{"compound": "CuAgSb2S4", "space_group": "Pmn21", "method": "PBEsol", "hole effective mass (harmonic mean over directions) [mₑ]": 1.817, "E_mix (ref. CuSbS2 and AgSbS2, both Pnma) [meV/atom]": 6.122}
{"compound": "Al5P3AsSb", "space_group": "R3m", "system": "(11-20) surface, 6.0 Å film", "method": "HSE06", "CBM depth below vacuum [eV]": 4.9}
{"compound": "Ca3Mg5C16", "space_group": "Fmmm", "method": "PBEsol", "electron band mass [mₑ]": 0.46}
{"compound": "TaZrC2", "space_group": "#166", "method": "BEEF-vdW", "density of states within about 0.4 eV of the Fermi energy [states/eV per atom]": 0.269}
{"compound": "SrH4N2", "space_group": "I41/amd", "system": "(110) surface, 9.6 Å film", "method": "HSE06", "surface energy γ [J/m^2]": 0.3}
{"compound": "RhWNb6(100) surface", "space_group": "#139", "system": "9.1 Å thick layer", "method": "r2SCAN", "mean nearest-neighbor separation [angstrom]": 2.717, "slab thickness d between the centres of the outermost atoms [angstrom]": 6.883, "minimum nearest-neighbour distance [angstrom]": 2.621}
{"compound": "Sc2IrCu", "space_group": "P4/mmm", "system": "neutral Ir-on-Cu antisite, 32-atom cell, from the pure elements", "method": "SOGGA", "remark": "doubtful: it includes the strain energy of another functional's geometry", "energy of formation [eV]": -1.5}
{"compound": "AuCoHf2(010) surface", "space_group": "#11", "system": "6.2 Å thick layer", "method": "rMS-RPBEl", "remark": "doubtful: it includes the strain energy of another functional's geometry", "surface energy γ [J/m^2]": 2.0}